Simulation summary

Compound, Space group, System, Method, Remark, Result
amorphous GeO2, -, "reaction Ge-O + NH3 → Ge-NH2 + H-O of one molecule with one Ge-O bond, at one 1.77 Å bond picked as typical, with the attacked Ge bonded to 4 O, and the leaving O to 2 Ge at an angle of 113° to the bond", r²SCAN+rVV10, this method missed its lab check on reaction energies; a learned potential made the glass; other bonds change too; the attacked bond doesn't fully break, "reaction energy ΔE referenced to the isolated molecule and the bare glass, negative if favorable 0.25 eV"
polar orthorhombic (Pca21) Hf0.5Zr0.5O2 with Ba on 6.25% of the cation sites and Nb on 12.5% of the cation sites, -, "0 GPa, Hf13Zr13Nb4Ba2O64 quasirandom supercell, single configuration", r²SCAN+rVV10, -, effective coordination of Nb atoms 6.3; average first-shell bond length of Nb 2.040 Å; effective coordination of Hf atoms 6.6; average first-shell bond length of Hf 2.132 Å; effective coordination of Zr atoms 6.6; average first-shell bond length of Zr 2.145 Å
silicon nitride wet-etch step in which aqueous HF with H3PO4 breaks the Si-N bond of the model cluster Si(NHSiH3)2F-NHSiH3, -, "explicit solvation by 3 extra waters, 1 molar etchant in preassociated form, associative channel, distinct from the lowest channel identified", r²SCAN-D4/SMD//B3LYP-D4, this method missed its lab check; ωB97M-V's Si-N barriers are far below those from measured etch rates, largest free energy barrier at 25 °C measured from the reactants or any preceding minimum 34.8 kJ/mol
Cu, Fm-3m, "ordered alloy with Sc on 1 of 16 Cu sites, neutral Cu15Sc cell of symmetry Im-3m, in tension along [110], other stresses relaxed", r2SCAN meta-GGA, -, spacing of the Cu-Cu neighbours stretched most by the load at 0% strain in tension 2.513 Å; spacing of the Cu-Cu neighbours stretched most by the load at 1% strain in tension 2.543 Å; spacing of the Cu-Cu neighbours stretched most by the load at 2.5% strain in tension 2.591 Å; spacing of the Cu-Cu neighbours stretched most by the load at 3.8% strain in tension 2.631 Å; spacing of the Cu-Cu neighbours stretched most by the load at 4.4% strain in tension 2.652 Å; spacing of the Cu-Cu neighbours stretched most by the load at 5% strain in tension 2.673 Å
non-polar orthorhombic (Pbcn) Hf0.5Zr0.5O2 with Sc on 12.5% of the cation sites and W on 6.25% of the cation sites, -, "stress-free, one quasi-random Hf13Zr13Sc4W2O64 cell", HSE06 on r²SCAN+rVV10 geometries, not checked against measurements, ΔE relative to the polar Pca2_1 phase -18.3 meV per formula unit
substitutional I atom in the top layer of Ru(10-11), -, structural relaxation displaces iodine from the site, RPBE on rescaled rev-vdW-DF2 geometries, "the same calculation in rev-vdW-DF2 missed its lab check on pure metals; metastable, as the impurity lies lower away from the site", "ΔE for host + HI(g) → host with I replacing one Ru + ½ H2(g) + Ru(s) -0.97 eV; seg. energy (ref. like site at depth 4.4 Å, negative favors this site) -5.07 eV"
the reaction SiH3N(CH3)2* → SiH2N(CH3)2* + H* on Si-terminated TaSi2(10-12) precovered with 17.7 Ta per nm², -, 1.53 nm² cell, harmonic transition-state theory on optB88-vdW//rev-vdW-DF2, "the same calculation in rev-vdW-DF2 missed its lab check on clean surfaces' barriers; the layer has a lower arrangement that the search missed; may be too fast, as any rise to the separated fragments isn't counted", common logarithm of the reaction probability per molecule striking the surface from the gas at 300 °C 0.0
gas-phase protolysis TiCpCl3 + HI → TiCl3I + CpH, -, -, ωB97X-D3(BJ), -, entropy of reaction at 298 K and 1 bar 20.0 J/(mol K); ΔZPE of reaction 7.5 kJ/mol
gaseous SbCl3(NMe3), -, name: trichloro(trimethylamine)antimony, G0W0@ωB97X-D3(BJ)//ωB97X-D3(BJ), not checked against measurements, "ionization energy of occupied level 2, counted from the highest, degenerate levels grouped 10.7 eV; ionization energy of occupied level 3, counted from the highest, degenerate levels grouped 10.8 eV; ionization energy of occupied level 4, counted from the highest, degenerate levels grouped 11.3 eV; ionization energy of occupied level 5, counted from the highest, degenerate levels grouped 11.7 eV; ionization energy of occupied level 6, counted from the highest, degenerate levels grouped 12.6 eV; ionization energy of occupied level 7, counted from the highest, degenerate levels grouped 13.1 eV"
"hydroxylated (0001) surface of wurtzite-type ZnO, bearing 5.6 bridging OH groups per square nanometre", -, "reaction OH* + HCOOH → O2CH* + H2O (surface group's replacement), 1.08 nm² supercell", HSE06-D3(BJ)//r²SCAN+rVV10, not checked against measurements; the polar slab has an unscreened field, "reaction energy at the most stable site found, from separated reactants to separated products -1.13 eV"
amorphous InZnO_x (In/Zn = 1/3), -, "In atom (neighbours O at 2.05, 2.13, 2.22, 2.23, 2.28 and 2.44 Å; nearest metal In at 3.20 Å; 2.62 Å from the defect) at interstitial H (charge +1; as a hydroxyl; nearest metals Zn at 2.4 Å, In at 2.5 Å, Zn at 2.5 Å, In at 2.6 Å and Zn at 3.0 Å)", LAK ΔSCF on r²SCAN geometries, "not checked against measurements; a learned potential made the glass; without the cell's charged background, about 0.2 eV higher per unit of positive charge", "E_B(In 3d) − ⟨E_B(In 3d, defect-free film)⟩ 0.39 eV"
"HfCp(NMe2)3 adsorbed on Ge(100)-(2×1), with one OH and one H on each dimer, and every OH on the same side of the row", -, "coverage 0.78 per nm², intact", r²SCAN+rVV10, "partly dissociated, with a bond stretched by over 18%; at best metastable, as a reacted form is lower in r2SCAN+rVV10", "deformation energy of the surface 2.01 eV; E_def(adsorbate) 1.67 eV; interaction energy (E_int) of the distorted fragments, adsorbate and surface -4.69 eV; nonlocal dispersion contribution to the adsorption energy -0.90 eV"
zinc-blende GaAs, "F-43m, cubic", "gallium–tellurium complex (Ga_As–Te_As), charge 0, spin 1/2, about Cs symmetry, nucleus: Ga with 4 As at 2.46 Å, 6.18 Å from the atom with the most spin", DD-PBE0 on HSE06 geometries, -, spin density integrated over the atom's Voronoi cell 0.022 electrons
sublimation 1/2 Hf2(thd)2(OiPr)6(s) → HfC20H40O5(g), -, "molecular crystal, space group P-1, Z = 1 per primitive cell, ordered model of a disordered crystal", PBE0-D4//rev-vdW-DF2, the same calculation in rev-vdW-DF2 missed its lab check on differences between like compounds, static sublimation energy without vibrational contributions 170.9 kJ/mol; heat of sublimation at 298 K 167.2 kJ/mol
a Mo vacancy near the interface of amorphous HfO2 on monolayer MoS2, -, "3.1 Å into the monolayer MoS2 from interface 2, at a site bonded to 6 S", HISS, one site in one model; the carrier is trapped on other atoms nearby; not converged with the cell's size; the same calculation in HSE06 missed its lab check, (+1/-1) charge transition level above the VBM of monolayer MoS2 1.14 eV; (-1/-2) charge transition level above the VBM of monolayer MoS2 1.54 eV
Ga2O3 with an amorphous structure, -, "Ga atom (bonded to 5 O; 2.94 Å from the defect) at an O vacancy with one H 2.9 Å away (charge -1; as H on metal; the missing O was bonded to 3 Ga; the metals nearest to the vacant site are Ga at 1.3 Å, Ga at 1.6 Å, Ga at 2.6 Å, Ga at 3.5 Å and Ga at 3.5 Å)", r2SCAN meta-GGA, such values missed their lab check; a learned potential made the glass; metals trap two of the electrons, gallium-71 quadrupolar coupling C_Q -12.6 MHz; electric field gradient asymmetry parameter 0.78
clean 2×1-reconstructed Si(001) surface, -, "band of the bend of SiH bonded to Ge and two Si (2 modes per cell) at the reacting site after the step Si2H6(g) → Si2H5* + H* (at the two atoms of one dimer (bare Si and bare Ge)), 2.4 nm² surface cell", r²SCAN+rVV10, not checked against measurements; the product may have lower forms, per-cell infrared absorption intensity for light polarized normal to the surface 0.4 km/mol
"hexagonal La2O3(0001), initially bare, with 0.8 O per nm² each replaced by 2 Br", -, 1.20 nm² supercell, r²SCAN+rVV10, -, average Bader charge on added Br atoms coordinated to 3 La -0.74 e; mean Br-La bond length for added bromine bonded to 3 La 3.196 Å
Li at the Σ5 symmetric tilt grain boundary with [001] tilt axis and (210) GB plane in bcc Mo, -, "substituted for the most compressed Mo atom, one solute atom per 0.89 nm² of grain boundary", r2SCAN meta-GGA, this method missed its lab check, "ΔE_seg (bulk Mo substitutional reference, negative = exothermic segregation) -0.41 eV"
4H-SiC, P63mc, "Be on Si's site next to Sc on Si's site, in its lowest form at each charge", DD-r²SCAN, not checked against measurements, "minimum principal component of the elastic dipole tensor, charge state -2, Fermi level at the valence band maximum (positive for expansion) 8.4 eV; intermediate principal value of the elastic dipole tensor (positive = expansive) for charge state -2, Fermi level at the VBM 13.2 eV; largest elastic dipole eigenvalue at charge -2, Fermi energy at the valence-band maximum (positive if the lattice expands) 13.9 eV"
"Zn/Si co-substituted Al0.67Sc0.33N in the layered hexagonal phase, kept flat, with cation-site fractions of 2.08% and 2.08%, respectively", -, "0 GPa, Al30Sc16SiZnN48 quasirandom supercell, single configuration", r2SCAN meta-GGA, not checked against measurements, unit-cell dimension a 3.434 Å; lattice constant c 4.288 Å
TiN(111)/o-Hf0.5Zr0.5O2/TiN(111) heterostructure with extra O at an areal density of 5.6 nm⁻², -, N atom (bonded to 6 Ti at 2.13 to 2.14 Å; 3.0 Å from the defect's centre; 3.5 Å into the electrode from the electrode's outer plane that the polarization points away from) at an N vacancy (1.1 Å into the electrode from the electrode's outer plane that the polarization points towards) in a stack, r²SCAN ΔSCF, atoms' shifts narrowly missed their lab check; one small model of the interface; the oxide has a head-to-head domain wall, "N 1s core-electron binding energy (CEBE) from the Fermi level, with one-line calibration to experiment 397.09 eV; N 1s core-electron binding energy (CEBE) minus its mean inside the electrode without the defect 0.11 eV"
ferroelectric o-phase (Pca21) ZrO2 (001) layer between two grounded N-terminated VN (111) contacts, -, "t_FE = 8 cation layers, B1-VN strained to the FE lattice, abrupt monodomain model, P vs. cubic fluorite", PBEsol on r²SCAN+rVV10 geometries, the same calculation in r2SCAN+rVV10 missed its lab check; the electrode is strained by up to 5.0%; an electrode reconstructed; includes any change in the interface's bonding, change in electron barrier height on polarisation reversal (pointing away from the electrode minus towards it) -0.83 eV
substitutional Zn on an Hf site near the amorphous HfO2/amorphous InGaZn4O7 interface, -, "1.0 Å deep in the a-HfO2 layer measured from interface 2, bonded to 7 O", TASK, one site in one model; includes a wider rearrangement of the stack; involves a charge at which the stack's own anions bond to each other; not converged with the cell's size; the same calculation in HSE06 missed its lab check, defect effective U parameter centered on charge state +1 0.02 eV